Simulation summary

5-layer stack of H-MoTe2 in AbA BcB AbA BcB AbA stacking, sites lettered from the bottom, anions in capitals by optB86b-vdW (remark: not checked against measurements) -> valence band maximum relative to the vacuum above -4.928 eV, conduction band minimum relative to the vacuum above -4.084 eV
monolayer H-WSTe (Te–W–S, Te side down) stacked on monolayer MoSe2 in the AbA CbC configuration, sites lettered from the bottom, anions in capitals, strained to a common lattice by HSE06 on r2SCAN+rVV10 geometries (remark: not checked against measurements) -> valence band maximum relative to the vacuum above (at Γ) -6.172 eV, share of the valence band maximum on layer 1 from the bottom 2 %, share of the valence band maximum on layer 2 from the bottom 98 %, conduction band minimum relative to the vacuum above (at K) -5.319 eV, share of the conduction band minimum on layer 1 from the bottom 100 %, share of the conduction band minimum on layer 2 from the bottom 0.00 %
5-layer stack of MoS2 in AbA CaC AbA BcB CbC stacking, sites lettered from the bottom, anions in capitals by rev-vdW-DF2 with spin-orbit coupling (remark: not checked against measurements) -> valence band maximum relative to the vacuum above (at Γ) -5.573 eV, share of the valence band maximum on layer 1 from the bottom 2 %, share of the valence band maximum on layer 2 from the bottom 12 %, share of the valence band maximum on layer 3 from the bottom 34 %, share of the valence band maximum on layer 4 from the bottom 41 %, share of the valence band maximum on layer 5 from the bottom 11 %
5-layer stack of BN in Ab Ca Ac Ca Ab stacking, sites lettered from the bottom, anions in capitals by r2SCAN+rVV10 (remark: not checked against measurements) -> valence band maximum relative to the vacuum above (at 0.93 of the way from Γ to K) -5.978 eV, share of the valence band maximum on layer 1 from the bottom 2 %, share of the valence band maximum on layer 2 from the bottom 26 %, share of the valence band maximum on layer 3 from the bottom 43 %, share of the valence band maximum on layer 4 from the bottom 26 %, share of the valence band maximum on layer 5 from the bottom 2 %
AbA BcB AbA BcB AbA polytype of 5-layer MoSe2, sites lettered from the bottom, anions in capitals by optB86b-vdW (remark: not checked against measurements) -> valence band maximum relative to the vacuum above -5.160 eV, conduction band minimum relative to the vacuum above -4.223 eV
a bilayer of α-In2Se3 (fourfold side up) on α-In2Se3 (fourfold side down) in AbBcA BaCcB stacking, under a vertical pressure of 2 GPa, sites lettered from the bottom, anions in capitals by rev-vdW-DF2 with spin-orbit coupling (remark: not checked against measurements; a layer's own planes slip at some shifts, so it may keep its form only by symmetry) -> valence band maximum relative to the vacuum above (at 0.42 of the way from Γ to K) -5.029 eV, share of the valence band maximum on layer 1 from the bottom 51 %, share of the valence band maximum on layer 2 from the bottom 49 %, conduction band minimum relative to the vacuum above (at Γ) -4.735 eV, share of the conduction band minimum on layer 1 from the bottom 48 %, share of the conduction band minimum on layer 2 from the bottom 52 %
5-layer stack of WSe2 in AbA CaC AcA BaB AbA stacking, sites lettered from the bottom, anions in capitals by LDA (remark: not checked against measurements) -> valence band maximum relative to the vacuum above -5.011 eV, conduction band minimum relative to the vacuum above -4.069 eV
van der Waals stack of two oppositely oriented PtS2 monolayers in the AbC AcB arrangement, at -4% biaxial strain, sites lettered from the bottom, anions in capitals by optB86b-vdW (remark: not checked against measurements) -> valence band maximum relative to the vacuum above -5.977 eV, conduction band minimum relative to the vacuum above -4.834 eV